First-principles data

Q: What does r²SCAN+rVV10 give for the band of the bend of OH bonded to Hf and Si (one mode per cell) at the reacting site before the step O-HfCl3* + iPrOH → O-HfCl2(OiPr)* + HCl (earlier: HfCl4 binds at O-H and loses Cl as HCl) on alpha-cristobalite SiO2 (101) surface carrying 4.9 × 10¹⁴ single silanols/cm² (A_cell = 1.6 nm²) (remark: such values missed their lab check in r2SCAN+rVV10)?
A: The ν̃_harm is 1131 cm-1 and the harmonic band position after H → D exchange is 870 cm-1.